First-principles data

formula  symmetry  case  functional  remark  theoretical smallest direct gap [eV]  measured
tetragonal Ag₂Cu₂Te₄Ti  I4̄2m  +0.75% biaxial strain in the (001) plane  WC  -  1.073  -
zinc-blende cadmium sulfide  -  +2% uniaxial strain along [001], other dimensions held  HSE06  -  1.834  unstrained CdS (sphalerite, F-43m): band gap = 2.42 eV (298 K)
GeSi5N8  F-43m  -  r2SCAN  -  4.156  -
trigonal Al₂BaO₆Zr  P3̄m1  on the lattice of PbAl2ZrO6  TM  -  2.200  -
Sc3AlN4  C2/m  +1.5% biaxial strain in the (001) plane, other dimensions held  AM05  -  1.198  -
Ag3VS2Se2  Cmm2  on the lattice of Na3VS2Se2  RS-DDH  -  2.799  -
Tl2Te  P-3m1  -  optB86b-vdW  doubtful: the gap is so narrow that the bands may be crossed or inverted  0.872  -
orthorhombic magnesium metastannate (MgSnO₃)  Cmcm  -  DD-r2SCANH  -  5.255  -